DFT results

ωB97M-V/SMD//B3LYP-D4 run on Si-O bond breaking by HF2⁻(aq) in SiO2 modeled as a SiF3-OSiH3 cluster, 3 further explicit waters, etchant at 1 mol/L, associative path (remark: this method missed its lab check; the change with temperature is unreliable; rough, as its top isn't a saddle) finished: Gibbs energy barrier at 80 °C (largest rise from the reactants or any minimum reached first) = 34.5 kJ/mol, log10 of the Eyring rate per bond in s⁻¹ (80 °C, 1 mol/L of etchant) = 7.8
ωB97M-V/SMD//B3LYP-D4 run on the aqueous cleavage of the Si-Si bond of Si(GeH3)2(OH)-SiH3 (a cluster model of SiGe) by F⁻, 3 further explicit waters, etchant at 1 mol/L, associative path (remark: this method missed its lab check; the change with temperature is unreliable) finished: Gibbs energy barrier at 80 °C (largest rise from the reactants or any minimum reached first) = 77.4 kJ/mol, log10 of the Eyring rate per bond in s⁻¹ (80 °C, 1 mol/L of etchant) = 1.4
ωB97M-V/SMD//B3LYP-D4 run on Zr–N bond cleavage in ZrF3-NHZr(OH)3 (a cluster model of an oxidized zirconium nitride surface) by HF in aqueous solution, 3 further explicit waters, etchant at 1 mol/L, a path on which the metal first binds the new group (remark: this method missed its lab check; the change with temperature is unreliable; the metal has fewer neighbors than in many solids, so may react far more easily than its film; the metal may hold too few waters; ωB97M-V's barriers on metals are below measured ones; forms with a further bridge, which can be much lower, were left out) finished: Gibbs energy barrier at 80 °C (largest rise from the reactants or any minimum reached first) = 61.0 kJ/mol, log10 of the Eyring rate per bond in s⁻¹ (80 °C, 1 mol/L of etchant) = 3.8
ωB97M-V/SMD//B3LYP-D4 run on aqueous Ge-Si scission with the HF/H3O⁺ pair as the etchant (Ge(SiH3)(OH)2-SiH3 cluster for SiGe), 3 further explicit waters, etchant at 1 mol/L, its parts already together, associative path (remark: this method missed its lab check; the change with temperature is unreliable; ωB97M-V's barriers for Ge and SiGe are far above those from measured etch rates) finished: Gibbs energy barrier at 80 °C (largest rise from the reactants or any minimum reached first) = 169.5 kJ/mol, log10 of the Eyring rate per bond in s⁻¹ (80 °C, 1 mol/L of preassociated etchant) = -12.2
ωB97M-V/SMD//B3LYP-D4 run on aqueous Si-O scission with the HF/H3O⁺ pair as the etchant (Si(OSiH3)3-OSiH3 cluster for SiO2), 3 further explicit waters, etchant at 1 mol/L, its parts already together, associative path (remark: this method missed its lab check; the change with temperature is unreliable) finished: Gibbs energy barrier at 80 °C (largest rise from the reactants or any minimum reached first) = 86.6 kJ/mol, log10 of the Eyring rate per bond in s⁻¹ (80 °C, 1 mol/L of preassociated etchant) = 0.1
ωB97M-V/SMD//B3LYP-D4 run on V-O bond breaking by OH⁻(aq) in V2O5 modeled as a VO(OH)2-OVO(OH)2 cluster, 3 further explicit waters, etchant at 1 mol/L, hydrolysis (remark: this method missed its lab check; the change with temperature is unreliable; the metal has fewer neighbors than in many solids, so may react far more easily than its film; the metal may hold too few waters; ωB97M-V's barriers on metals are below measured ones; forms with a further bridge, which can be much lower, were left out) finished: Gibbs energy barrier at 80 °C (largest rise from the reactants or any minimum reached first) = 39.4 kJ/mol, log10 of the Eyring rate per bond in s⁻¹ (80 °C, 1 mol/L of etchant) = 7.0
ωB97M-V/SMD//B3LYP-D4 run on acid hydrolysis of the V–O bond in the V2O5 cluster model VO(OH)2-OVO(OH)2 by aqueous H3O⁺, 3 further explicit waters, etchant at 1 mol/L, hydrolysis (remark: this method missed its lab check; the change with temperature is unreliable; probably too high, as the hydronium must stay beside the bond; the metal has fewer neighbors than in many solids, so may react far more easily than its film; the metal may hold too few waters; ωB97M-V's barriers on metals are below measured ones; forms with a further bridge, which can be much lower, were left out) finished: Gibbs energy barrier at 80 °C (largest rise from the reactants or any minimum reached first) = 83.5 kJ/mol, log10 of the Eyring rate per bond in s⁻¹ (80 °C, 1 mol/L of etchant) = 0.5, Gibbs energy barrier at 160 °C (largest rise from the reactants or any minimum reached first) = 100.9 kJ/mol, log10 of the Eyring rate per bond in s⁻¹ (160 °C, 1 mol/L of etchant) = 0.8
ωB97M-V/SMD//B3LYP-D4 run on aqueous Si-O scission with the HF/H3O⁺ pair as the etchant (SiF3-OSiF3 cluster for SiO2), 3 further explicit waters, etchant at 1 mol/L, its parts already together, associative path (remark: this method missed its lab check; the change with temperature is unreliable; rough, as its top isn't a saddle) finished: Gibbs energy barrier at 80 °C (largest rise from the reactants or any minimum reached first) = 42.4 kJ/mol, log10 of the Eyring rate per bond in s⁻¹ (80 °C, 1 mol/L of preassociated etchant) = 6.6
ωB97M-V/SMD//B3LYP-D4 run on Si–Si bond scission in Si(SiH3)F2-SiH3 (Si cluster model) by aqueous F⁻ in the presence of NH4⁺, 3 further explicit waters, etchant at 1 mol/L, its parts already together, associative path (remark: this method missed its lab check; the change with temperature is unreliable) finished: Gibbs energy barrier at 80 °C (largest rise from the reactants or any minimum reached first) = 61.5 kJ/mol, log10 of the Eyring rate per bond in s⁻¹ (80 °C, 1 mol/L of preassociated etchant) = 3.8
ωB97M-V/SMD//B3LYP-D4 run on Si-C bond breaking by H3PO4 in the water-solvated Si(OH)3-CH3 cluster model of a low-permittivity organosilicate, 3 further explicit waters, etchant at 1 mol/L, dissociative path (remark: this method missed its lab check; the change with temperature is unreliable) finished: Gibbs energy barrier at 80 °C (largest rise from the reactants or any minimum reached first) = 184.7 kJ/mol, log10 of the Eyring rate per bond in s⁻¹ (80 °C, 1 mol/L of etchant) = -14.5, Gibbs energy barrier at 160 °C (largest rise from the reactants or any minimum reached first) = 201.4 kJ/mol, log10 of the Eyring rate per bond in s⁻¹ (160 °C, 1 mol/L of etchant) = -11.3
ωB97M-V/SMD//B3LYP-D4 run on wet-etch step in which aqueous H2F3⁻ breaks the Si-H bond of the silicon model cluster Si(SiH3)3-H, 3 further explicit waters, etchant at 1 mol/L, associative path (remark: this method missed its lab check; the change with temperature is unreliable) finished: Gibbs energy barrier at 80 °C (largest rise from the reactants or any minimum reached first) = 97.6 kJ/mol, log10 of the Eyring rate per bond in s⁻¹ (80 °C, 1 mol/L of etchant) = -1.6
ωB97M-V/SMD//B3LYP-D4 run on Si–O bond-breaking reaction of the SiO2 model cluster Si(OH)2F-OSi(OH)3 with AcOH in water, 3 further explicit waters, etchant at 1 mol/L, associative path (remark: this method missed its lab check; the change with temperature is unreliable) finished: Gibbs energy barrier at 80 °C (largest rise from the reactants or any minimum reached first) = 83.2 kJ/mol, log10 of the Eyring rate per bond in s⁻¹ (80 °C, 1 mol/L of etchant) = 0.6
ωB97M-V/SMD//B3LYP-D4 run on Ge–H bond rupture by F⁻(aq) in the Ge model cluster GeH(GeH3)2–H, 6 further explicit waters, etchant at 1 mol/L, direct path with no adduct (remark: this method missed its lab check; the change with temperature is unreliable; ωB97M-V's barriers for Ge and SiGe are far above those from measured etch rates) finished: Gibbs energy barrier at 80 °C (largest rise from the reactants or any minimum reached first) = 169.7 kJ/mol, log10 of the Eyring rate per bond in s⁻¹ (80 °C, 1 mol/L of etchant) = -12.2
ωB97M-V/SMD//B3LYP-D4 run on the aqueous cleavage of the Ga-O bond of Ga(OH)2(H2O)-OGa(OH)2(H2O) (a cluster model of Ga2O3) by acetic acid, 3 further explicit waters, etchant at 1 mol/L, a path on which the metal first binds the new group (remark: this method missed its lab check; the change with temperature is unreliable; the metal has fewer neighbors than in many solids, so may react far more easily than its film; the metal may hold too few waters; ωB97M-V's barriers on metals are below measured ones; forms with a further bridge, which can be much lower, were left out) finished: Gibbs energy barrier at 80 °C (largest rise from the reactants or any minimum reached first) = 45.4 kJ/mol, log10 of the Eyring rate per bond in s⁻¹ (80 °C, 1 mol/L of etchant) = 6.2
ωB97M-V/SMD//B3LYP-D4 run on wet-etch step in which aqueous F⁻ together with NH4⁺ breaks the Si-O bond of Si(OH)2F-OSi(OH)3 (cluster model for SiO2), 3 further explicit waters, etchant at 1 mol/L, its parts already together, associative path (remark: this method missed its lab check; the change with temperature is unreliable) finished: Gibbs energy barrier at 80 °C (largest rise from the reactants or any minimum reached first) = 62.9 kJ/mol, log10 of the Eyring rate per bond in s⁻¹ (80 °C, 1 mol/L of preassociated etchant) = 3.6
ωB97M-V/SMD//B3LYP-D4 run on cleavage of the Si–H bond in SiH3-H by aqueous HF, 3 further explicit waters, etchant at 1 mol/L, associative path (remark: this method missed its lab check; the change with temperature is unreliable) finished: Gibbs energy barrier at 80 °C (largest rise from the reactants or any minimum reached first) = 91.1 kJ/mol, log10 of the Eyring rate per bond in s⁻¹ (80 °C, 1 mol/L of etchant) = -0.6
ωB97M-V/SMD//B3LYP-D4 run on the aqueous cleavage of the Si-N bond of Si(OH)3-N(SiH3)2 (a cluster model of silicon nitride) by HF2⁻, 3 further explicit waters, etchant at 1 mol/L, associative path (remark: this method missed its lab check; the change with temperature is unreliable; ωB97M-V's Si-N barriers are far below those from measured etch rates) finished: Gibbs energy barrier at 80 °C (largest rise from the reactants or any minimum reached first) = 79.1 kJ/mol, log10 of the Eyring rate per bond in s⁻¹ (80 °C, 1 mol/L of etchant) = 1.2
ωB97M-V/SMD//B3LYP-D4 run on HF attack on a SiF3-OSiH3 cluster representing SiO2 with Si–O bond rupture in aqueous medium, 3 further explicit waters, etchant at 1 mol/L, associative path (remark: this method missed its lab check; the change with temperature is unreliable) finished: Gibbs energy barrier at 80 °C (largest rise from the reactants or any minimum reached first) = 43.7 kJ/mol, log10 of the Eyring rate per bond in s⁻¹ (80 °C, 1 mol/L of etchant) = 6.4
ωB97M-V/SMD//B3LYP-D4 run on the aqueous cleavage of the Si-O bond of SiF3-OAs(OH)2 (a cluster model of arsenic-doped oxide) by HF with H3O⁺, 3 further explicit waters, etchant at 1 mol/L, its parts already together, associative path (remark: this method missed its lab check; the change with temperature is unreliable) finished: Gibbs energy barrier at 80 °C (largest rise from the reactants or any minimum reached first) = 44.5 kJ/mol, log10 of the Eyring rate per bond in s⁻¹ (80 °C, 1 mol/L of preassociated etchant) = 6.3
ωB97M-V/SMD//B3LYP-D4 run on reaction Si(SiH3)(OH)2-SiH3 + F⁻ (Si-Si cleavage, aqueous, Si cluster model), 3 further explicit waters, etchant at 1 mol/L, associative path (remark: this method missed its lab check; the change with temperature is unreliable) finished: Gibbs energy barrier at 80 °C (largest rise from the reactants or any minimum reached first) = 53.6 kJ/mol, log10 of the Eyring rate per bond in s⁻¹ (80 °C, 1 mol/L of etchant) = 4.9
ωB97M-V/SMD//B3LYP-D4 run on aqueous cleavage of the Si-O bond of Si(OSi(OH)3)(OH)2-OSi(OH)3 (a cluster model of SiO2) by H3PO4, 3 further explicit waters, etchant at 1 mol/L, associative path (remark: this method missed its lab check; the change with temperature is unreliable) finished: Gibbs energy barrier at 80 °C (largest rise from the reactants or any minimum reached first) = 76.4 kJ/mol, log10 of the Eyring rate per bond in s⁻¹ (80 °C, 1 mol/L of etchant) = 1.6, Gibbs energy barrier at 160 °C (largest rise from the reactants or any minimum reached first) = 95.5 kJ/mol, log10 of the Eyring rate per bond in s⁻¹ (160 °C, 1 mol/L of etchant) = 1.4
ωB97M-V/SMD//B3LYP-D4 run on the aqueous cleavage of the Si-N bond of Si(OH)3-N(CH3)2 (a cluster model of SiCN) by H3PO4, 3 further explicit waters, etchant at 1 mol/L, associative path (remark: this method missed its lab check; the change with temperature is unreliable; ωB97M-V's Si-N barriers are far below those from measured etch rates) finished: Gibbs energy barrier at 80 °C (largest rise from the reactants or any minimum reached first) = 29.5 kJ/mol, log10 of the Eyring rate per bond in s⁻¹ (80 °C, 1 mol/L of etchant) = 8.5, Gibbs energy barrier at 160 °C (largest rise from the reactants or any minimum reached first) = 29.5 kJ/mol, log10 of the Eyring rate per bond in s⁻¹ (160 °C, 1 mol/L of etchant) = 9.4
ωB97M-V/SMD//B3LYP-D4 run on aqueous cleavage of the Zn-O bond of Zn(OH)(H2O)2-OZn(OH)(H2O)2 (a cluster model of an oxide of In, Ga, Zn or Sn, such as IGZO or ITO) by acetic acid, 3 further explicit waters, etchant at 1 mol/L, a path on which the metal first binds the new group (remark: this method missed its lab check; the change with temperature is unreliable; the metal has fewer neighbors than in many solids, so may react far more easily than its film; the metal may hold too few waters; ωB97M-V's barriers on metals are below measured ones; forms with a further bridge, which can be much lower, were left out) finished: Gibbs energy barrier at 80 °C (largest rise from the reactants or any minimum reached first) = 30.9 kJ/mol, log10 of the Eyring rate per bond in s⁻¹ (80 °C, 1 mol/L of etchant) = 8.3
ωB97M-V/SMD//B3LYP-D4 run on oxidation by aqueous H2O2 of the Si–Si bond in silicon modeled as a SiH2(OH)–SiH2SiH3 cluster, 3 further explicit waters, etchant at 1 mol/L, multistep oxidation (remark: this method missed its lab check; the change with temperature is unreliable) finished: Gibbs energy barrier at 80 °C (largest rise from the reactants or any minimum reached first) = 118.9 kJ/mol, log10 of the Eyring rate per bond in s⁻¹ (80 °C, 1 mol/L of etchant) = -4.7
ωB97M-V/SMD//B3LYP-D4 run on aqueous cleavage of the Si-O bond of SiF3-OSO2OH (a cluster model of SiO2 in sulfuric acid) by F⁻, 3 further explicit waters, etchant at 1 mol/L, associative path (remark: this method missed its lab check; the change with temperature is unreliable) finished: Gibbs energy barrier at 80 °C (largest rise from the reactants or any minimum reached first) = 21.4 kJ/mol, log10 of the Eyring rate per bond in s⁻¹ (80 °C, 1 mol/L of etchant) = 9.7
ωB97M-V/SMD//B3LYP-D4 run on the aqueous oxidation of the Si-Si bond of Si(OH)F-Si on an edge of a ten-atom cage cut from silicon and capped with H, as on a (100) face (a cluster model of silicon) by peracetic acid, 3 further explicit waters, etchant at 1 mol/L, multistep oxidation (remark: this method missed its lab check; the change with temperature is unreliable) finished: Gibbs energy barrier at 80 °C (largest rise from the reactants or any minimum reached first) = 79.4 kJ/mol, log10 of the Eyring rate per bond in s⁻¹ (80 °C, 1 mol/L of etchant) = 1.1
ωB97M-V/SMD//B3LYP-D4 run on Si nitride Si-N bond cleavage by HF + H3O⁺ (Si(NH2)2F-NH2 cluster, water as solvent), 3 further explicit waters, etchant at 1 mol/L, its parts already together, associative path (remark: this method missed its lab check; the change with temperature is unreliable; a lower path may exist; ωB97M-V's Si-N barriers are far below those from measured etch rates) finished: Gibbs energy barrier at 80 °C (largest rise from the reactants or any minimum reached first) = 50.9 kJ/mol, log10 of the Eyring rate per bond in s⁻¹ (80 °C, 1 mol/L of preassociated etchant) = 5.3
ωB97M-V/SMD//B3LYP-D4 run on H3PO4-promoted hydrolytic cleavage of the Si–N bond of Si(OSiH3)(NH2)2-NHSiH3 (a cluster representing silicon oxynitride) in water, 3 further explicit waters, etchant at 1 mol/L, associative path (remark: this method missed its lab check; the change with temperature is unreliable; probably overstates the barrier, as another protonated group would leave first; ωB97M-V's Si-N barriers are far below those from measured etch rates) finished: Gibbs energy barrier at 80 °C (largest rise from the reactants or any minimum reached first, even off the path) = 93.5 kJ/mol, log10 of the Eyring rate per bond in s⁻¹ (80 °C, 1 mol/L of etchant) = -1.0, Gibbs energy barrier at 160 °C (largest rise from the reactants or any minimum reached first, even off the path) = 92.6 kJ/mol, log10 of the Eyring rate per bond in s⁻¹ (160 °C, 1 mol/L of etchant) = 1.8
ωB97M-V/SMD//B3LYP-D4 run on Ti–N bond cleavage in Ti(OH)3-NHTi(OH)3 (a cluster model of an oxidized titanium nitride surface) by H3PO4 in aqueous solution, 3 further explicit waters, etchant at 1 mol/L, a path on which the metal first binds the new group (remark: this method missed its lab check; the change with temperature is unreliable; the metal has fewer neighbors than in many solids, so may react far more easily than its film; the metal may hold too few waters; ωB97M-V's barriers on metals are below measured ones; forms with a further bridge, which can be much lower, were left out) finished: Gibbs energy barrier at 80 °C (largest rise from the reactants or any minimum reached first) = 41.5 kJ/mol, log10 of the Eyring rate per bond in s⁻¹ (80 °C, 1 mol/L of etchant) = 6.7, Gibbs energy barrier at 160 °C (largest rise from the reactants or any minimum reached first) = 42.2 kJ/mol, log10 of the Eyring rate per bond in s⁻¹ (160 °C, 1 mol/L of etchant) = 7.9
ωB97M-V/SMD//B3LYP-D4 run on the aqueous cleavage of the B-O bond of [BF3-OH]⁻ by HF, 3 further explicit waters, etchant at 1 mol/L, direct path with no adduct (remark: this method missed its lab check; the change with temperature is unreliable) finished: Gibbs energy barrier at 80 °C (largest rise from the reactants or any minimum reached first) = 112.2 kJ/mol, log10 of the Eyring rate per bond in s⁻¹ (80 °C, 1 mol/L of etchant) = -3.7
ωB97M-V/SMD//B3LYP-D4 run on Si–Sn bond cleavage in SiF3-SnH3 (a cluster model of SiGeSn) by F⁻ in aqueous solution, 3 further explicit waters, etchant at 1 mol/L, associative path (remark: this method missed its lab check; the change with temperature is unreliable; rough, as its top isn't a saddle) finished: Gibbs energy barrier at 80 °C (largest rise from the reactants or any minimum reached first) = 37.9 kJ/mol, log10 of the Eyring rate per bond in s⁻¹ (80 °C, 1 mol/L of etchant) = 7.3
ωB97M-V/SMD//B3LYP-D4 run on Si–C bond cleavage by aqueous F⁻ in the low-k organosilicate cluster model SiF3-CH3, 4 further explicit waters, etchant at 1 mol/L, associative path (remark: this method missed its lab check; the change with temperature is unreliable) finished: Gibbs energy barrier at 80 °C (largest rise from the reactants or any minimum reached first) = 127.8 kJ/mol, log10 of the Eyring rate per bond in s⁻¹ (80 °C, 1 mol/L of etchant) = -6.0